Compound  Symmetry  Method  Remark  ΔE_mix vs. C2/m CoSeBr and C2/m CoSeCl [meV per atom]
Co4Se4BrCl3  P1  SCAN+rVV10  doubtful: it includes the strain energy of another functional's geometry  1.795